Computed values

Compound  Symmetry  Case  Method  Result  measured
LiVO$_{4}$H$_{2}$(31$\bar{1}$) surface  C2  -  r²SCAN+rVV10  surface energy 0.56 J/m2  -
V$_{2}$CrO$_{4}$  P1  -  r²SCAN  volume 10.2 Å³/atom  -
Zn$_{3}$Be$_{4}$PdNi$_{5}$  I4mm  -  r²SCAN  bulk modulus 173 GPa  -
SbAsSe$_{3}$  Pnma  -  HSE06+D3  volume 24.1 Å³/atom  -
Mn$_{13}$As$_{12}$O$_{38}$H$_{14}$  P$\bar{1}$  -  r²SCAN+U+rVV10  volume 13.3 Å³/atom  -
C49 TiSi2  Cmcm  (151) surface  r²SCAN  work function 4.37 eV  TiSi2 (Fddd): work function = 4 eV (approximate mid-value of reported values)
CaFeMoSb2(PO4)6  P1  -  r²SCAN+U  energy of formation -2.29 eV/atom  -
Ga$_{2}$ZrGe(010) surface  Cmcm  -  r²SCAN  surface energy 1.03 J/m2  -
Cd$_{3}$PbSi$_{2}$O$_{9}$  P2$_{1}$/c  sodium at the cadmium position  r²SCAN, against HSE06's band edges  defect's donor level, below the conduction-band bottom 1.77 eV; defect's acceptor level, above the valence-band top 1.04 eV; defect's deepest level, from the nearer band edge 1.04 eV  -
SnAs$_{2}$O$_{5}$  C2/c  -  r²SCAN  volume 13.8 Å³/atom  -
CaAg7BeIn23As16Se16  #1  -  HSEsol  calculated band gap 0.57 eV  -
W$_{2}$TlKCs$_{2}$S$_{8}$  Pmc2$_{1}$  -  HSE06+D3  net moment 0.00 μB/atom  -
Rb$_{8}$Zn$_{4}$Ge$_{4}$O$_{17}$  P2$_{1}$  -  r²SCAN  net moment 0.00 μB/atom  -
PtNi$_{2}$Ti$_{2}$  I4/mmm  -  r²SCAN  volume 13.6 Å³/atom  -
Mo2Re2O13  Cmc21  -  r²SCAN+U+rVV10  bulk modulus 42 GPa  -
Hf8O15F2  P-1  -  HSE  calculated least direct gap 5.80 eV  -